First-principles data

rhombohedral ordered Sn0.6Si0.1Ge0.3 (R3m) by HSE06 hybrid DFT (remark: doubtful: it includes the strain energy of another functional's geometry) -> energy of mixing from Sn3Ge2 and Sn3Si2 in the R3m structure -0.101 meV/atom